DFT results

When K incorporated on the La sublattice (KLa) (14-fold site) in Cu5YLa4 (P4/mmm) (x_K = 12.5%) is calculated with vdW-DF-C09, the average DOS within approximately ±0.4 eV of the Fermi level is 0.949 states/eV per atom. When Cu substituting for Ag in Ti8Co3Ag (P4/mmm) (1 in 4) is calculated with r²SCAN, the average DOS within approximately ±0.4 eV of the Fermi level is 0.749 states/eV per atom, the spin polarisation of the electronic states near the Fermi level is 3.89 % and the maximum site-projected spin moment is 1.223 μ_B. When a neutral Au self-interstitial (Au_i) in Ga3AuPd4Sr2 (P-4m2) (calculated in a cell of 30 atoms) is calculated with r2SCAN+SOC (remark: doubtful: a label or description may not fit the structure that was computed), the average DOS within approximately ±0.4 eV of the Fermi level is 0.411 states/eV per atom. When a neutral Pd-on-Zn antisite defect (PdZn) in Zn2Cu2PdTi2 (R-3m) (calculated in a cell of 28 atoms) is calculated with HSE, the average DOS within approximately ±0.4 eV of the Fermi level is 0.390 states/eV per atom, the spin polarisation of the electronic states near the Fermi level is -6.25 %, the total spin moment m_s of the cell is 5.322 μ_B and the maximum site-projected spin moment is 0.775 μ_B. We ran r²SCAN on Ta incorporated on the W sublattice (TaW) in WNb5C3 (P3m1) (1 of 4 replaced) and found that its average DOS within approximately ±0.4 eV of the Fermi level is 0.390 states/eV per atom. We ran r²SCAN on Mo substituting for Co in Co2AlSi2 (P-3m1) (8.33% Mo) and found that its average DOS within approximately ±0.4 eV of the Fermi level is 0.381 states/eV per atom. When a neutral Cu-on-In antisite defect (CuIn) in In3CuRh2La3 (P31m) (calculated in a cell of 27 atoms) is calculated with GGA-PBEsol, the average DOS within approximately ±0.4 eV of the Fermi level is 0.666 states/eV per atom. We ran OFR2 on Sc substituting for Ta in C15 TaV2 (Fd-3m) (25% Sc) and found that its average DOS within approximately ±0.4 eV of the Fermi level is 1.585 states/eV per atom. When Ni incorporated on the Pd sublattice (NiPd) in In7Pd3 (Im-3m) (1 of 12 replaced) is calculated with r²SCAN, the average DOS within approximately ±0.4 eV of the Fermi level is 0.224 states/eV per atom. We ran HISS on TaHf2TiSe8 (C2/m) and found that its average DOS within approximately ±0.4 eV of the Fermi level is 0.257 states/eV per atom. When Sn4SO2Se3Te2 (Pm) is calculated with r²SCAN, the average DOS within approximately ±0.4 eV of the Fermi level is 0.175 states/eV per atom. We ran HSE on YPt2Cu (I4/mmm) and found that its average DOS within approximately ±0.4 eV of the Fermi level is 0.267 states/eV per atom. When Sb incorporated on the Ge sublattice (SbGe) in NiBaGe (Pnma) (1 of 8 replaced) is calculated with vdW-DF2, the average DOS within approximately ±0.4 eV of the Fermi level is 0.611 states/eV per atom. We ran GGA-PBEsol on WHfSiGe3 (C2) and found that its average DOS within approximately ±0.4 eV of the Fermi level is 0.375 states/eV per atom. We ran GGA-PBEsol on a neutral Si vacancy (next to 4 Ga, 1 Si and 5 W) in W2GaSi3 (P4mm) (24-atom cell) and found that its average DOS within approximately ±0.4 eV of the Fermi level is 0.481 states/eV per atom. We ran AM05 on Sc2Ti2BiSb (I4mm) and found that its average DOS within approximately ±0.4 eV of the Fermi level is 1.138 states/eV per atom. We ran LDA on Al5W (P6_322) and found that its average DOS within approximately ±0.4 eV of the Fermi level is 0.177 states/eV per atom. We ran MGGAC on Ni4Ti3 (R-3) and found that its average DOS within approximately ±0.4 eV of the Fermi level is 0.791 states/eV per atom. When Bi substituting for Ir in Cu3Au-type NbIr3 (1 in 24) is calculated with r²SCAN, the average DOS within approximately ±0.4 eV of the Fermi level is 0.389 states/eV per atom. We ran GGA-PBEsol on a neutral Sr-on-Pt antisite (4-fold site) in Sr2Pt3AuAs4 (P-4m2) (40-atom cell) and found that its average DOS within approximately ±0.4 eV of the Fermi level is 0.322 states/eV per atom. When Cu5Si2S7 (P1) is calculated with MS-PBEl, the average DOS within approximately ±0.4 eV of the Fermi level is 0.436 states/eV per atom. We ran r²SCAN on a neutral W vacancy in WMo7 (R-3m) (32-atom cell) (remark: doubtful) and found that its average DOS within approximately ±0.4 eV of the Fermi level is 0.565 states/eV per atom. We ran vdW-DF-cx on Sn8Ge7Si (P1) (remark: doubtful) and found that its average DOS within approximately ±0.4 eV of the Fermi level is 0.136 states/eV per atom. We ran GGA-PBEsol on neutral H in an interstitial position (H_i) in Ru3Ba2O10 (P-1) (calculated in a cell of 30 atoms) and found that its average DOS within approximately ±0.4 eV of the Fermi level is 0.537 states/eV per atom.